Computed values

At the HISS level, a Si vacancy close to the interface of a Si0.75Ge0.25 epilayer pseudomorphically strained to Si(001) (3.4 Å into the Si from interface 1, at a site bonded to 4 Si) (remark: one site in one model; shallow levels aren't counted; a nearby site is lower; a lower state of another sort isn't counted) shows a most stable defect charge state with the Fermi energy at the valence-band maximum of Si0.75Ge0.25 of 1 e and a q (EF at Si0.75Ge0.25 CBM) of -2 e.
According to TASK, interstitial hydrogen near the interface of SiO2 with Si0.75Ge0.25(001) pseudomorphically strained to Si (2.0 Å into the amorphous SiO2 from interface 2, bonded to 1 O at charge +1, bonded to 1 H at charge -1) (remark: one site in one model; shallow levels aren't counted; the defect moves or rebonds away from this site; its depth differs with its charge) has a most stable defect charge state with the Fermi energy at the valence-band maximum of Si0.75Ge0.25 of 1 e and a q (EF at Si0.75Ge0.25 CBM) of -1 e.